Crystal  Space group  Theory  min. optical phonon freq. at Γ (imag. as negative) [cm⁻¹]
Mg3Al  Fm-3m  MACE-MPA-0 (machine-learned potential)  151.1